Computed values

## delafossite CuMnO₂ (R3̄m, rhombohedral)
DFT (r2SCAN) results
formation energy: -1.5 eV per atom

## PtNi4Al5 (P4/m)
BLYP results
remark: doubtful: it includes the strain energy of another functional's geometry
formation energy: -0.7 eV per atom

## Al₂Co₂Ge (P3̄m1, trigonal)
RPA@r2SCAN results
formation energy: -0.3 eV per atom

## Ge₂IrTa₂ (C2/m, monoclinic)
DFT-PBEsol results
formation energy: -0.3 eV per atom

## Cu2Al4AsPSe4 (C222)
DFT (LDA) results
remark: doubtful: it includes the strain energy of another functional's geometry
formation energy: -0.6 eV per atom

## AlPd₂ (P6₃/mmc, hexagonal)
vdW-DF-cx results
remark: doubtful: it includes the strain energy of another functional's geometry
formation energy: -0.8 eV per atom

## C14H8S2 (P21/c)
HSE06+D3(BJ) results
formation energy: 0.0 eV per atom

## CaFeRaSe₆Sr (F4̄3m, cubic)
hybrid DFT (HSE06) results
remark: doubtful: it includes the strain energy of another functional's geometry
formation energy: -1.1 eV per atom

## Pb₄S₂Se₃Zn (R3̄m, rhombohedral)
MS-PBEl results
remark: doubtful: it includes the strain energy of another functional's geometry
formation energy: -0.4 eV per atom

## As₂Mg₄PRb (P4/mmm, tetragonal)
AM05 results
formation energy: -0.6 eV per atom

## SnZrVS6 (P3m1)
r2SCAN+rVV10 results
remark: doubtful: it includes the strain energy of another functional's geometry
formation energy: -1.1 eV per atom

## Al₂As₂GaInSb₂ (Cm, monoclinic)
DFT-PBEsol results
formation energy: -0.2 eV per atom

## AuZn5 (F-43m)
PET-MAD-S 1.6 (machine-learned potential) results
formation energy: 0.0 eV per atom

## AlCl₄Hg₂Tl (Cm, monoclinic)
DFT (r2SCAN) results
formation energy: -1.2 eV per atom

## FeLuSi (I4/mmm, tetragonal)
PET-OMat-S (machine-learned potential) results
formation energy: -0.6 eV per atom

## O₈PbRb₂Se₂ (R3̄m, rhombohedral)
revTPSS results
formation energy: -1.2 eV per atom

## CoO₄Ti₂ (Fd3̄m, cubic)
DFT (LDA) results
remark: doubtful: it includes the strain energy of another functional's geometry
formation energy: -2.6 eV per atom

## PtSe₆SnTi (P312, trigonal)
PET-OMAD-S (machine-learned potential) results
remark: doubtful: it includes the strain energy of another functional's geometry
formation energy: -0.6 eV per atom

## NiV (P4/mmm, tetragonal)
DFT (r2SCAN) results
formation energy: -0.2 eV per atom

## Al₂CuPSe₂ (I4̄m2, tetragonal)
RPA@r2SCAN results
formation energy: -0.8 eV per atom

## BiPd₆Sc (P4/mmm, tetragonal)
DFT-PBEsol results
formation energy: -0.6 eV per atom

## Bi₈S₂Se₃Te (Pm, monoclinic)
r2SCAN+D3(BJ) results
formation energy: -0.3 eV per atom

## AlN₂Sc (C2/m, monoclinic)
DFT (LDA) results
remark: doubtful: it includes the strain energy of another functional's geometry
formation energy: -1.9 eV per atom

## Ir4P4Se3S (R3)
DFT-PBEsol results
formation energy: -0.7 eV per atom

## Ca₂CdO₃ (P3̄m1, trigonal)
DFT (LDA) results
remark: doubtful: it includes the strain energy of another functional's geometry
formation energy: -2.6 eV per atom

## N₂SnTi₄ (Cmcm, orthorhombic)
PET-OMAD-S (machine-learned potential) results
formation energy: -1.3 eV per atom

## As₂BaF₈ (C2/m, monoclinic)
rev-vdW-DF2 results
formation energy: -2.6 eV per atom

## AsIrO₈Tl₂ (Cmmm, orthorhombic)
MACE-MPA-0 (machine-learned potential) results
formation energy: -0.9 eV per atom

## ScRuZn5 (P4/mmm)
DFT-PBEsol results
formation energy: -0.1 eV per atom

## Cs4Ag4Tl4BiSb3 (R3m)
DFT-PBEsol results
formation energy: -0.2 eV per atom

## Cu₃NiTa₁₂ (I4/mmm, tetragonal)
MACE-MPA-0 (machine-learned potential) results
formation energy: 0.1 eV per atom

## O₃SnTi (I4/m, tetragonal)
DFT (r2SCAN) results
formation energy: -2.5 eV per atom